Calculated properties

[ωB97M(2) with measured sublimation enthalpies] reaction RhCp(CO)2(g) + 5/2 O3(g) → Rh(s) + 3/4 CpH(g) + CO2(g) + 9/4 CO(g) + 5/2 O2(g) + 1/4 H2O(g) (remark: the same calculation in ωB97M-V missed its lab check): reaction enthalpy at 298 K = -8.86 eV
[CCSD(T) with measured sublimation enthalpies] reaction Mo(N(CH3)2)4(g) + 8 HCOOH(g) → Mo(s) + 16 CO(g) + 20 H2(g) + 2 N2(g): reaction enthalpy at 298 K = 11.37 eV
[ωB97M-V with measured sublimation enthalpies] reaction 1/2 AlH3(N(CH3)3)(g) + 1/2 [IrCl3]2(g) → Ir(s) + 1/2 AlCl3(g) + 1/2 N(CH3)3(g) + 3/2 HCl(g) (remark: this method missed its lab check): reaction enthalpy at 298 K = -3.99 eV
[ωB97M(2) with measured sublimation enthalpies] reaction Ru(PF3)5(g) + 15 chd(g) → Ru(s) + 15 C6H6(g) + 5 PH3(g) + 15 HF(g), chd: 1,3-cyclohexadiene (remark: the same calculation in ωB97M-V missed its lab check): reaction enthalpy at 298 K = 6.11 eV